First-principles data

* ordered In₀.₂₅Al₀.₅Ga₀.₂₅As₀.₇₅Sb₀.₂₅ (Cm), ordered, space group Cm, 46% unlike pairs: DFT-LDA (remark: doubtful: it includes the strain energy of another functional's geometry) energy difference ΔE with respect to the Cm arrangement having 54% dissimilar-atom pairs 0.311 meV per atom
* GaAlB2N4 (Cm), Cm order with 46% unlike pairs: GGA-PBE (remark: doubtful: it includes the strain energy of another functional's geometry) energy difference ΔE with respect to the Cm arrangement having 54% dissimilar-atom pairs 53.59 meV per atom
* YSc₂AlN₄ (Cm), ordered, space group Cm, 46% unlike pairs: rev-vdW-DF2 (remark: doubtful: it includes the strain energy of another functional's geometry) energy difference ΔE with respect to the Cm arrangement having 54% dissimilar-atom pairs 24.93 meV per atom